Simulation summary

| Formula | Space group | System | Functional | Phonon frequency below which 50% of the heat is carried for a grain size of 100 nm [cm-1] | Phonon frequency below which 90% of the heat is carried for a grain size of 100 nm [cm-1] |
|---|---|---|---|---|---|
| In2 Mg1 S4 | Fd-3m | T = 300 K | r2SCAN | 56 | 184 |
| colquiriite-type LiCaNiF6 | - | T = 300 K | r²SCAN+U | 69 | 207 |
| TiPN3 | Amm2 | at 600 K | r2SCAN | 186 | 550 |
| Si2 Te3 | P-31m | T = 300 K | r²SCAN+rVV10 | 41 | 72 |
| Ca1 F6 Zn2 | P-31m | T = 300 K | r2SCAN | 77 | 215 |
| As3 Ga2 In1 | Cc | T = 300 K | r²SCAN+rVV10 | 65 | 145 |
| Bi1 Mg2 O6 Y1 | R3 | T = 300 K | r2SCAN | 79 | 157 |
| O4 Pt1 V1 | I41md | T = 300 K | r2SCAN | 111 | 228 |